Simulation summary

Ba2CdSb2 (space group Cmc21) by PBE → density 5.39 g/cm^3, E_compound − E_competing phases -26 meV per atom, cohesive energy (E_coh) 2.88 eV per atom